Compound & System & Functional & Remark & Mean length of the stretching bonds [Å] & Cartesian force constant between the bond's two atoms (along the bond) [eV/Å²] & Share of the named motion in the band [%] \\
\hline
α-cristobalite SiO2(101) with 4.9 single silanols per nm² & band of the Al-O stretch of O bonded to Al and Hf (mixed with the symmetric N-C stretch of CH3 bonded to N; Hf-O stretch of O bonded to Al and Hf; one mode per cell) at the reacting site after the step Al-O-H* + Hf(NMe2)4 → Al-O-Hf(NMe2)3* + HNMe2 (earlier: AlMe3 monomer binds at O-H and loses Me as CH4, then H2O replaces the grafted group's Me with OH, releasing CH4 (twice)), 1.6 nm² cell & r2SCAN+rVV10 & the product may have lower forms & 1.708 & 19.9 & 40 \\